crystal & space group & case & theory & remark & result \\
\hline
CdI2-type VBr2 & P-3m1 & sheet, 2 layers & LAK & not the ground state & computed band gap 2.56 eV \\
Y2Ni4GeAs3 & P-4m2 & neutral Ni-on-As antisite (4-fold site), 30-atom cell, from the pure elements & PET-OMat-S (machine-learned potential) & - & defect formation enthalpy ΔH_f 0.45 eV \\
cesium bromodiiodide & Pnma, #62 & - & TM & doubtful: it includes the strain energy of another functional's geometry & formation energy per atom -1.19 eV/atom \\
Sc6AlSn & P4/mmm & Pb substituting for Sn, 1 in 4 & HSE & doubtful: it includes the strain energy of another functional's geometry & energy of substitution 0.52 eV \\